Simulation summary

Formula	Case	Theory	Remark	Number of delocalized host-band carriers per dopant atom
InP (F-43m) with Sb on 1.56% of the P sites (3.1×10²⁰ cm⁻³)	periodic array of neutral dopants, at the undoped r2SCAN+rVV10 lattice, no spin-orbit coupling	TASK on r2SCAN geometries	not checked against measurements	0.00
F-43m InP with [Sc_In] = 1.2×10²¹ cm⁻³ (6.25% of In sites)	non-SOC calculation, ordered array of charge-neutral dopants, undoped r2SCAN+rVV10 cell parameters	LAK on r2SCAN geometries	not checked against measurements	0.00